Task: estimate the r2SCAN result for Ca$_{2}$Rh$_{5}$B$_{2}$Sb [#127].
Answer: 5p orbital population per Sb atom (occupied states) 3.4 and normalized first moment of the occupied Sb 5p projected density of states about E$_{F}$ -4.47 eV

Q: What does r2SCAN give for Pd$_{5}$Zn$_{2}$Sb [#42]?
A: The unscreened plasma energy of the conduction electrons is 3.92 eV, the unscreened plasma energy (minimum over polarisation directions) is 3.32 eV, the negative of the ratio of the real to the imaginary part of the permittivity at 633 nm is 0.37, the opaque-surface solar absorptance α$_{sol}$ is 36 %, the visible transmittance T$_{vis}$ at a film thickness of 10 nm is 27 % and the width of the hyperbolic frequency range is 0.00 eV.